First-principles data

crystal & space group & system & functional & surface formation energy [J m-2] \\
\hline
In6WO12 & R-3 & (0001) surface & DFT-r2SCAN & 0.78 \\
Ti2ZnN & Cmcm & (130) surface & DFT-r2SCAN & 2.04 \\
niobium aluminum carbide Nb5Al2C3 & R-3m & (01-12) surface & r²SCAN+rVV10 & 2.43 \\
Fe13Co3 & Pm-3m & (100) surface & DFT-r2SCAN & 2.65 \\